Simulation summary

hexagonal Sc2GaTe (space group P63/mmc, no. 194)
functional: DFT-r2SCAN
density ρ: 5.01 g/cm3
energy above the lowest-energy combination of other phases: 180 meV per atom
cohesive energy of the solid: 4.14 eV per atom
DOS at the Fermi level: 0.53 per eV per atom

tetragonal Y4SbSe3 (space group I4/mmm, no. 139)
functional: DFT-r2SCAN
density ρ: 5.82 g/cm3
energy above the lowest-energy combination of other phases: 15 meV per atom
cohesive energy of the solid: 5.18 eV per atom
DOS at the Fermi level: 0.46 per eV per atom

MnAl2O4 spinel (space group Fd-3m, no. 227)
functional: r2SCAN+U
density ρ: 4.15 g/cm3
energy above the lowest-energy combination of other phases: -35 meV per atom
lab value: density = 4.04 g/cm³ (galaxite, natural mineral)

MgZn3S4 (space group P-43m)
functional: DFT-r2SCAN
density ρ: 3.57 g/cm3
energy above the lowest-energy combination of other phases: 18 meV per atom
cohesive energy of the solid: 3.37 eV per atom

Ge2Te3 (space group P-31m)
functional: r2SCAN+D4
density ρ: 5.89 g/cm3
energy above the lowest-energy combination of other phases: 20 meV per atom
DOS at the Fermi level: 0.40 per eV per atom

Mg2TeS (space group I-42d)
functional: r2SCAN+rVV10
density ρ: 3.16 g/cm3
energy above the lowest-energy combination of other phases: 55 meV per atom
cohesive energy of the solid: 3.61 eV per atom

TiW3P4 (space group Pm)
functional: DFT-PBEsol
density ρ: 10.44 g/cm3
energy above the lowest-energy combination of other phases: 36 meV per atom
DOS at the Fermi level: 0.56 per eV per atom

K3BrCl2 (space group Immm)
functional: optB86b-vdW
density ρ: 2.31 g/cm3
energy above the lowest-energy combination of other phases: 5 meV per atom

orthorhombic KGaH4 (space group Pnma, no. 62)
functional: DFT-r2SCAN
density ρ: 2.11 g/cm3
energy above the lowest-energy combination of other phases: -51 meV per atom
cohesive energy of the solid: 2.43 eV per atom

orthorhombic MnCoGe
functional: DFT-r2SCAN
density ρ: 7.95 g/cm3
energy above the lowest-energy combination of other phases: 22 meV per atom
cohesive energy of the solid: 4.15 eV per atom
DOS at the Fermi level: 0.16 per eV per atom

hexagonal Bi3OS3 (space group P63/m, no. 176)
functional: r2SCAN+rVV10
density ρ: 6.86 g/cm3
energy above the lowest-energy combination of other phases: 139 meV per atom
cohesive energy of the solid: 3.32 eV per atom
DOS at the Fermi level: 0.22 per eV per atom

tetragonal GdCo4B4 (space group P42/nmc, no. 137)
functional: DFT-r2SCAN
density ρ: 8.29 g/cm3
energy above the lowest-energy combination of other phases: 19 meV per atom
cohesive energy of the solid: 5.67 eV per atom
DOS at the Fermi level: 0.28 per eV per atom

trigonal Cu2FeF9 (space group P-3m1, no. 164)
functional: r2SCAN+U
density ρ: 3.67 g/cm3
energy above the lowest-energy combination of other phases: 32 meV per atom

tetragonal Ti6Ga2N (space group P4/mmm, no. 123)
functional: DFT-r2SCAN
density ρ: 5.48 g/cm3
energy above the lowest-energy combination of other phases: 54 meV per atom
cohesive energy of the solid: 5.04 eV per atom
DOS at the Fermi level: 0.80 per eV per atom

orthorhombic BaAu3Bi3 (space group Pmmn, no. 59)
functional: DFT-PBEsol
density ρ: 11.91 g/cm3
energy above the lowest-energy combination of other phases: 41 meV per atom
DOS at the Fermi level: 0.42 per eV per atom

hexagonal Ba2Cd6Sn3 (space group P-62m, no. 189)
functional: DFT-r2SCAN
density ρ: 6.84 g/cm3
energy above the lowest-energy combination of other phases: 15 meV per atom
cohesive energy of the solid: 2.25 eV per atom
DOS at the Fermi level: 0.27 per eV per atom